compound & case & method & smallest WBI between Ta and a bonded F atom & greatest Wiberg index W(Ta–F) & WBI for the terminal Ta–oxo bond & Wiberg bond index (WBI) between Ta and the hydroxo ligand \\
\hline
aqueous species TaOF3(OH)2²⁻ & singlet octahedral complex & ωB97M-V/SMD//B3LYP-D4 with no outer waters & 0.41 & 0.55 & 1.55 & 0.72 \\